A surface Cu atom (bonded to 9 Cu, and to In of the adsorbate; 0.1 Å below the adsorbate-free surface's top heavy atom; one of 3 alike) beside intact adsorbed InCl3 on Cu(111) (clean surface) (at a coverage of 1.14/nm²) was studied in r2SCAN ΔSCF on r2SCAN+rVV10 geometries (remark: its lab check passed, but had no case like this; at best metastable, as a reacted form is lower), where its Cu 2p3/2 binding energy (referenced to the Fermi level, calibrated to one measured line) equals 932.84 eV, its EB(Cu 2p3/2) − EB(substrate Cu 2p3/2) equals 0.04 eV, its initial-state part of BE(Cu 2p3/2) − BE(substrate Cu 2p3/2) equals -0.06 eV and its relaxation contribution to the Cu 2p3/2 chemical shift with respect to the substrate peak equals 0.10 eV.